Simulation summary

When Li$_{C}$ in carbon (space group Fd-3m, no. 227) (μ$_{tot}$(q = -1) = 2 μB, μ$_{tot}$(q = -2) = 1 μB) is calculated with r²SCAN (remark: such values missed their lab check), the relaxation energy in charge state -1, from the equilibrium geometry of charge state -2 is 0.14 eV, the S$_{HR}$ in charge state -1, from the geometry of charge state -2 is 2.2, the energy of the effective phonon mode at charge -1, 1D configuration coordinate for the -1/-2 transition is 65 meV, the relaxation energy in charge state -2, from the equilibrium geometry of charge state -1 is 0.17 eV, the S$_{HR}$ in charge state -2, from the geometry of charge state -1 is 2.2 and the energy of the effective phonon mode at charge -2, 1D configuration coordinate for the -1/-2 transition is 80 meV.

We ran HSE06 on Zn$_{Hf}$ in hafnium silicate (space group I4$_1$/amd, no. 141) (μ$_{tot}$(q = 0) = 0 μB, μ$_{tot}$(q = -1) = 1 μB, q = -1 in a metastable atomic configuration) (remark: a lower electronic state was found; one charge is never the lowest (negative U); such values missed their lab check) and found that its relaxation energy in charge state 0, from the equilibrium geometry of charge state -1 is 2.25 eV and its relaxation energy in charge state -1, from the equilibrium geometry of charge state 0 is 4.74 eV.

We ran HSE06 on the (Lu$_{Hf}$ + Lu$_{Hf}$) complex in monoclinic hafnium oxide (space group P2$_1$/c, no. 14) (μ$_{tot}$(q = -1) = 1 μB, μ$_{tot}$(q = -2) = 0 μB, q = -2 in a metastable atomic configuration) (remark: one charge is never the lowest (negative U); the pair isn't bound at some charges; from an extrapolated curve; such values missed their lab check) and found that its relaxation energy in charge state -1, from the equilibrium geometry of charge state -2 is 0.94 eV and its S$_{HR}$ in charge state -1, from the geometry of charge state -2 is 30.

When the (Mg$_{Si}$ + Si$_{N}$) complex in β-silicon nitride (space group P6$_3$/m, no. 176) (3-fold Si-coordinated N site, mean distance 1.73 Å, total magnetic moment 1 μB for q = +2 and 0 μB for q = +1, metastable configuration for q = +2) is calculated with r²SCAN (remark: such values missed their lab check), the relaxation energy in charge state +2, from the equilibrium geometry of charge state +1 is 1.06 eV, the S$_{HR}$ in charge state +2, from the geometry of charge state +1 is 17, the energy of the effective phonon mode at charge +2, 1D configuration coordinate for the +2/+1 transition is 54 meV, the relaxation energy in charge state +1, from the equilibrium geometry of charge state +2 is 1.17 eV, the S$_{HR}$ in charge state +1, from the geometry of charge state +2 is 21 and the energy of the effective phonon mode at charge +1, 1D configuration coordinate for the +2/+1 transition is 50 meV.

When Tc$_{Si}$ in quartz (silica) (space group P3$_2$21, no. 154) (μ$_{tot}$(q = +1) = 2 μB, μ$_{tot}$(q = 0) = 1 μB) is calculated with r²SCAN (remark: the spin is unsure; such values missed their lab check), the relaxation energy in charge state +1, from the equilibrium geometry of charge state 0 is 1.16 eV, the S$_{HR}$ in charge state +1, from the geometry of charge state 0 is 34, the energy of the effective phonon mode at charge +1, 1D configuration coordinate for the +1/0 transition is 26 meV, the relaxation energy in charge state 0, from the equilibrium geometry of charge state +1 is 1.20 eV, the S$_{HR}$ in charge state 0, from the geometry of charge state +1 is 30 and the energy of the effective phonon mode at charge 0, 1D configuration coordinate for the +1/0 transition is 31 meV.

We ran HISS on Fe$_{B}$ in boron nitride (space group F-43m, no. 216) (μ$_{tot}$(q = +1) = 0 μB, μ$_{tot}$(q = 0) = 1 μB, q = 0 in a metastable atomic configuration) (remark: a lower electronic state was found; such values missed their lab check) and found that its relaxation energy in charge state +1, from the equilibrium geometry of charge state 0 is 0.64 eV, its S$_{HR}$ in charge state +1, from the geometry of charge state 0 is 7.6, its energy of the effective phonon mode at charge +1, 1D configuration coordinate for the +1/0 transition is 72 meV, its relaxation energy in charge state 0, from the equilibrium geometry of charge state +1 is 0.66 eV, its S$_{HR}$ in charge state 0, from the geometry of charge state +1 is 7.7 and its energy of the effective phonon mode at charge 0, 1D configuration coordinate for the +1/0 transition is 75 meV.

We ran HISS on Ge$_{Zn}$ in sphalerite zinc telluride (μ$_{tot}$(q = +2) = 0 μB, μ$_{tot}$(q = +1) = 1 μB) (remark: such values missed their lab check) and found that its relaxation energy in charge state +2, from the equilibrium geometry of charge state +1 is 0.35 eV, its S$_{HR}$ in charge state +2, from the geometry of charge state +1 is 21, its energy of the effective phonon mode at charge +2, 1D configuration coordinate for the +2/+1 transition is 16 meV, its relaxation energy in charge state +1, from the equilibrium geometry of charge state +2 is 0.38 eV, its S$_{HR}$ in charge state +1, from the geometry of charge state +2 is 24 and its energy of the effective phonon mode at charge +1, 1D configuration coordinate for the +2/+1 transition is 15 meV.

When La$_{Zr}$ in baddeleyite (zirconia) (μ$_{tot}$(q = +1) = 2 μB, μ$_{tot}$(q = 0) = 1 μB) is calculated with r²SCAN (remark: the same atoms are lower as another defect; one charge would lose its carrier to a band; from an extrapolated curve; such values missed their lab check), the relaxation energy in charge state +1, from the equilibrium geometry of charge state 0 is 0.69 eV and the S$_{HR}$ in charge state +1, from the geometry of charge state 0 is 20.

When Si$_{i}$ in diamond cubic silicon (μ$_{tot}$(q = 0) = 0 μB, μ$_{tot}$(q = -1) = 1 μB) is calculated with r²SCAN (remark: one charge would lose its carrier to a band; such values missed their lab check), the relaxation energy in charge state 0, from the equilibrium geometry of charge state -1 is 0.05 eV, the S$_{HR}$ in charge state 0, from the geometry of charge state -1 is 2.7, the energy of the effective phonon mode at charge 0, 1D configuration coordinate for the 0/-1 transition is 20 meV, the relaxation energy in charge state -1, from the equilibrium geometry of charge state 0 is 0.05 eV, the S$_{HR}$ in charge state -1, from the geometry of charge state 0 is 2.5 and the energy of the effective phonon mode at charge -1, 1D configuration coordinate for the 0/-1 transition is 20 meV.

We ran HISS on N on O's site next to a vacancy of O in β-Ga2O3 (space group C2/m) (on the O site with 3 Ga neighbours at a mean 1.91 Å and the O site with 4 Ga neighbours at a mean 2.01 Å, net spin 1 μB at charge 0 and 0 μB at charge -1, in a metastable form at charge -1) (remark: one charge is never the lowest (negative U); such values missed their lab check) and found that its relaxation energy in charge state 0, from the equilibrium geometry of charge state -1 is 1.40 eV, its S$_{HR}$ in charge state 0, from the geometry of charge state -1 is 46, its energy of the effective phonon mode at charge 0, 1D configuration coordinate for the 0/-1 transition is 26 meV, its relaxation energy in charge state -1, from the equilibrium geometry of charge state 0 is 1.27 eV, its S$_{HR}$ in charge state -1, from the geometry of charge state 0 is 41 and its energy of the effective phonon mode at charge -1, 1D configuration coordinate for the 0/-1 transition is 26 meV.

We ran HSE06 on O on C's site next to interstitial H in 4H-SiC (space group P63mc) (on the quasi-cubic site of C, net spin 1 μB at charge 0 and 0 μB at charge -1, in a metastable form at charge 0) (remark: from an extrapolated curve; such values missed their lab check) and found that its relaxation energy in charge state -1, from the equilibrium geometry of charge state 0 is 0.80 eV.

When Ti on Si's site in Si2N2O (space group Cmc21) (net spin 2 μB at charge -2 and 1 μB at charge -3, in a metastable form at charge -2) is calculated with r²SCAN (remark: one charge is never the lowest (negative U); a lower electronic state was found; such values missed their lab check), the relaxation energy in charge state -2, from the equilibrium geometry of charge state -3 is 1.00 eV, the S$_{HR}$ in charge state -2, from the geometry of charge state -3 is 17, the energy of the effective phonon mode at charge -2, 1D configuration coordinate for the -2/-3 transition is 49 meV, the relaxation energy in charge state -3, from the equilibrium geometry of charge state -2 is 1.17 eV, the S$_{HR}$ in charge state -3, from the geometry of charge state -2 is 18 and the energy of the effective phonon mode at charge -3, 1D configuration coordinate for the -2/-3 transition is 57 meV.

We ran HISS on Fe$_{Mg}$ in rock salt magnesium oxide (μ$_{tot}$(q = 0) = 4 μB, μ$_{tot}$(q = -1) = 3 μB) (remark: such values missed their lab check) and found that its relaxation energy in charge state 0, from the equilibrium geometry of charge state -1 is 1.31 eV, its S$_{HR}$ in charge state 0, from the geometry of charge state -1 is 17, its energy of the effective phonon mode at charge 0, 1D configuration coordinate for the 0/-1 transition is 73 meV, its relaxation energy in charge state -1, from the equilibrium geometry of charge state 0 is 1.30 eV, its S$_{HR}$ in charge state -1, from the geometry of charge state 0 is 17 and its energy of the effective phonon mode at charge -1, 1D configuration coordinate for the 0/-1 transition is 72 meV.

We ran HISS on the (V$_{As}$ + H$_{i}$) complex in zinc blende gallium arsenide (m = 0 μB (q = 0) and 1 μB (q = -1), metastable geometry for q = 0 and -1) (remark: one charge is never the lowest (negative U); such values missed their lab check) and found that its relaxation energy in charge state 0, from the equilibrium geometry of charge state -1 is 0.45 eV, its S$_{HR}$ in charge state 0, from the geometry of charge state -1 is 34, its energy of the effective phonon mode at charge 0, 1D configuration coordinate for the 0/-1 transition is 13 meV, its energy of the effective phonon mode at charge -1, 1D configuration coordinate for the 0/-1 transition is 14 meV and its 0 K emission peak width (FWHM) for capture of a VBM hole by the -1 charge state is 0.16 eV.

We ran DD-r²SCAN on the (Al$_{Ga}$ + V$_{Ga}$) complex in wurtzite gallium nitride (μ$_{tot}$(q = +1) = 2 μB, μ$_{tot}$(q = 0) = 3 μB, q = +1 in a metastable atomic configuration) (remark: may be a broken-symmetry spin state; the spin is unsure; such values missed their lab check) and found that its relaxation energy in charge state +1, from the equilibrium geometry of charge state 0 is 0.58 eV, its S$_{HR}$ in charge state +1, from the geometry of charge state 0 is 13, its energy of the effective phonon mode at charge +1, 1D configuration coordinate for the +1/0 transition is 37 meV, its relaxation energy in charge state 0, from the equilibrium geometry of charge state +1 is 0.42 eV, its S$_{HR}$ in charge state 0, from the geometry of charge state +1 is 9.5 and its energy of the effective phonon mode at charge 0, 1D configuration coordinate for the +1/0 transition is 34 meV.

We ran HISS on N on O's site in ZrSiO4 (space group I41/amd) (net spin 1 μB at charge +2 and 0 μB at charge +1, in a metastable form at charge +1) (remark: one charge is never the lowest (negative U); the same atoms are lower as another defect; such values missed their lab check) and found that its relaxation energy in charge state +2, from the equilibrium geometry of charge state +1 is 1.36 eV, its S$_{HR}$ in charge state +2, from the geometry of charge state +1 is 24, its energy of the effective phonon mode at charge +2, 1D configuration coordinate for the +2/+1 transition is 51 meV, its relaxation energy in charge state +1, from the equilibrium geometry of charge state +2 is 1.39 eV, its S$_{HR}$ in charge state +1, from the geometry of charge state +2 is 24 and its energy of the effective phonon mode at charge +1, 1D configuration coordinate for the +2/+1 transition is 53 meV.

We ran r²SCAN on N on O's site in HfZrO4 (space group Pc) (on the O site with 2 Hf + 2 Zr neighbours at a mean 2.19 Å, net spin 1 μB at charge +4 and 0 μB at charge +3) (remark: it has rearranged away from the named sites; one charge is never the lowest (negative U); from an extrapolated curve; such values missed their lab check) and found that its relaxation energy in charge state +4, from the equilibrium geometry of charge state +3 is 1.09 eV and its S$_{HR}$ in charge state +4, from the geometry of charge state +3 is 29.

When Ge$_{Al}$ in alpha-alumina (space group R-3c, no. 167) (μ$_{tot}$(q = -1) = 0 μB, μ$_{tot}$(q = -2) = 1 μB) is calculated with HISS (remark: one charge is never the lowest (negative U); from an extrapolated curve; such values missed their lab check), the relaxation energy in charge state -2, from the equilibrium geometry of charge state -1 is 2.10 eV and the S$_{HR}$ in charge state -2, from the geometry of charge state -1 is 69.

When the (V$_{Zn}$ + H$_{i}$) complex in zincite (zinc oxide) (μ$_{tot}$(q = +1) = 2 μB, μ$_{tot}$(q = 0) = 1 μB) is calculated with DD-r²SCAN (remark: such values missed their lab check), the relaxation energy in charge state +1, from the equilibrium geometry of charge state 0 is 0.74 eV, the S$_{HR}$ in charge state +1, from the geometry of charge state 0 is 25, the energy of the effective phonon mode at charge +1, 1D configuration coordinate for the +1/0 transition is 24 meV, the relaxation energy in charge state 0, from the equilibrium geometry of charge state +1 is 0.99 eV, the S$_{HR}$ in charge state 0, from the geometry of charge state +1 is 32 and the energy of the effective phonon mode at charge 0, 1D configuration coordinate for the +1/0 transition is 27 meV.

When H$_{i}$ in zinc blende ZnS (μ$_{tot}$(q = +1) = 0 μB, μ$_{tot}$(q = 0) = 1 μB) is calculated with HISS (remark: a lower electronic state was found; one charge is never the lowest (negative U); from an extrapolated curve; such values missed their lab check), the relaxation energy in charge state 0, from the equilibrium geometry of charge state +1 is 1.56 eV.

When Ti$_{La}$ in A-lanthanum oxide (μ$_{tot}$(q = +1) = 0 μB, μ$_{tot}$(q = 0) = 1 μB) is calculated with DD-r²SCAN (remark: such values missed their lab check), the relaxation energy in charge state +1, from the equilibrium geometry of charge state 0 is 1.53 eV, the S$_{HR}$ in charge state +1, from the geometry of charge state 0 is 35, the energy of the effective phonon mode at charge +1, 1D configuration coordinate for the +1/0 transition is 41 meV, the relaxation energy in charge state 0, from the equilibrium geometry of charge state +1 is 1.48 eV, the S$_{HR}$ in charge state 0, from the geometry of charge state +1 is 37 and the energy of the effective phonon mode at charge 0, 1D configuration coordinate for the +1/0 transition is 36 meV.

When the (Ca$_{Al}$ + V$_{Al}$) complex in wurtzite aluminum nitride (μ$_{tot}$(q = -1) = 1 μB, μ$_{tot}$(q = -2) = 2 μB, q = -2 in a metastable atomic configuration) is calculated with r²SCAN (remark: the spin is unsure; a lower electronic state was found; the pair isn't bound at some charges; such values missed their lab check), the relaxation energy in charge state -1, from the equilibrium geometry of charge state -2 is 1.22 eV, the S$_{HR}$ in charge state -1, from the geometry of charge state -2 is 26, the energy of the effective phonon mode at charge -1, 1D configuration coordinate for the -1/-2 transition is 43 meV, the relaxation energy in charge state -2, from the equilibrium geometry of charge state -1 is 1.19 eV, the S$_{HR}$ in charge state -2, from the geometry of charge state -1 is 24 and the energy of the effective phonon mode at charge -2, 1D configuration coordinate for the -1/-2 transition is 44 meV.

When N$_{O}$ in anatase (titanium dioxide) (μ$_{tot}$(q = +6) = 1 μB, μ$_{tot}$(q = +5) = 0 μB, q = +5 in a metastable atomic configuration) is calculated with r²SCAN (remark: it has rearranged away from the named sites; one charge is never the lowest (negative U); an unsure charge correction; from an extrapolated curve; such values missed their lab check), the relaxation energy in charge state +6, from the equilibrium geometry of charge state +5 is 1.41 eV and the S$_{HR}$ in charge state +6, from the geometry of charge state +5 is 29.

When P on Ge's site next to a vacancy of Ge in zinc-blende SiGe (space group F-43m) (an ordered alloy, net spin 1 μB at charge 0 and 0 μB at charge -1) is calculated with r²SCAN (remark: the same atoms are lower as another defect; it has rearranged away from the named sites; a lower electronic state was found; from an extrapolated curve; such values missed their lab check), the relaxation energy in charge state 0, from the equilibrium geometry of charge state -1 is 0.22 eV.